| Crystal | Symmetry | System | Method | Remark | Result |
|---|---|---|---|---|---|
| NbIr₂ | C2/m, no. 12 | in the unit cell of CrIr₂ | BEEF-vdW | - | electronic density of states near the Fermi level (within about 0.2 eV) 0.867 states/eV per atom |
| CrNi3 | Pmmm | +1% biaxial strain in the (001) plane | LDA | - | electronic density of states near the Fermi level (within about 0.2 eV) 1.251 states/eV per atom; average band velocity magnitude at E_F 2.556 10⁵ m/s; largest atomic spin magnetic moment 0.000 μB; strain energy 3.470 meV/atom; mean in-plane stress σ_∥ (positive = tensile) 5.086 GPa |
| NaRhF₆ | R3̄, no. 148 | (0001) in-plane biaxial strain of +1% | PBEsol | - | electronic density of states near the Fermi level (within about 0.2 eV) 0.904 states/eV per atom; spin polarisation of the electronic states near the Fermi level -100 %; largest atomic spin magnetic moment 1.191 μB; mean in-plane stress σ_∥ (positive = tensile) 0.079 GPa |
| CoNi₃Ge₂Si₂ | Pm, no. 6 | - | r²SCAN | - | electronic density of states near the Fermi level (within about 0.2 eV) 0.288 states/eV per atom |
| Cd₆SnSiNF | F4̄3m, no. 216 | - | PBEsol | doubtful | electronic density of states near the Fermi level (within about 0.2 eV) 0.337 states/eV per atom |
| Cr₂Fe | Fmmm, no. 69 | - | PBEsol+SOC | - | electronic density of states near the Fermi level (within about 0.2 eV) 0.908 states/eV per atom; largest atomic spin magnetic moment 1.818 μB; largest magnitude of the atomic orbital moment μ_L 0.040 μB |
| I | I4/mmm | at 4 GPa | LDA | - | electronic density of states near the Fermi level (within about 0.2 eV) 0.469 states/eV per atom; average band velocity magnitude at E_F 12.84 10⁵ m/s |
| TiNb5NiPt | Pmm2 | - | r2SCAN+rVV10 | - | electronic density of states near the Fermi level (within about 0.2 eV) 0.763 states/eV per atom |
| Pd₂AuAgSn₄ | P3̄m1, no. 164 | in the unit cell of Pd₂AuCuSn₄ | PBEsol | - | electronic density of states near the Fermi level (within about 0.2 eV) 0.378 states/eV per atom |
| Ce2CoNiN | P4/mmm | - | PBEsol+SOC | - | electronic density of states near the Fermi level (within about 0.2 eV) 2.186 states/eV per atom; largest atomic spin magnetic moment 0.609 μB; largest magnitude of the atomic orbital moment μ_L 0.037 μB |
| CaPt₂GaPb | P4/nmm, no. 129 | - | PBEsol | - | electronic density of states near the Fermi level (within about 0.2 eV) 0.477 states/eV per atom |
| Fe₅Al₄Si | P4/mmm, no. 123 | - | HSE06 | - | electronic density of states near the Fermi level (within about 0.2 eV) 0.157 states/eV per atom; spin polarisation of the electronic states near the Fermi level -19.08 %; largest atomic spin magnetic moment 1.336 μB |